First-principles data

Formula  Space group  Case  Method  Remark  ω_max(Γ) [cm⁻¹]
Cu5In4  I4/mmm  -  PET-MAD-S 1.6 (machine-learned potential)  without LO-TO splitting  198
SnAuSc  Pnma  -  PET-MAD-S 1.6 (machine-learned potential)  without LO-TO splitting  208
BaSiS3  C2/m  -  PET-OMat-S (machine-learned potential)  without LO-TO splitting  568
C2H7ClN4O5  P2_1/c  pressure: 2 GPa  PET-OMat-S+D3(BJ) (machine-learned potential)  without LO-TO splitting  3560
Zn5Se4Te  R3m  -  Stillinger-Weber (force field)  without LO-TO splitting  329
C2F6Hg2O6S2  P-1  -  rVV10  without LO-TO splitting  1174
InCu2Mn6  Immm  -  DFT (PBEsol)  not the ground state; doubtful; without LO-TO splitting  351
Ba2OsCoO6  Fm-3m  -  MACE-MPA-0 (machine-learned potential)  not the ground state; without LO-TO splitting  650
Ti2AlAuO6  P4/mmm  -  DFT (PBEsol)  without LO-TO splitting  893
FeOsCaP2  I-4m2  -  DFT (PBEsol)  without LO-TO splitting  434
RuIrO3  Pm-3m  -  MACE-MPA-0 (machine-learned potential)  without LO-TO splitting  600
ScPb2NbO6  Amm2  -  MACE-MPA-0 (machine-learned potential)  without LO-TO splitting  696
Ag4SrGe3  P4/mmm  -  MACE-MPA-0 (machine-learned potential)  without LO-TO splitting  207
Li2InBiBr6  R-3  -  MACE-MPA-0 (machine-learned potential)  without LO-TO splitting  247
La4CaSrO8  Amm2  -  SevenNet-l3i5 (machine-learned potential)  without LO-TO splitting  504
Si2GeSn  Pmm2  +4.5% equibiaxial strain in (001)  r2SCAN meta-GGA  without LO-TO splitting  405